[r²SCAN] Mg at the Σ19 (331) symmetric tilt boundary about the [11̄0] axis in fcc Al, solute on the Al site 1.3 Å away from the interface plane, boundary area of 0.87 nm² per solute atom (remark: this method missed its lab check): energy of the segregated solute minus that of the solute on a substitutional site in bulk Al = 0.11 eV
[r²SCAN] gallium at the coincidence-lattice interface of aluminum (111) with the titanium-terminated (111) face of TiN, substituting on the most compressed Al site, one solute atom per 0.90 nm², matched at 13:12 surface cells, rotated by 16.1°, TiN strained by -1.7% and -1.7% (remark: not checked against measurements; an idealized interface, with no sites tried inside the TiN): energy of the segregated solute minus that of the solute on a substitutional site in bulk Al = -0.07 eV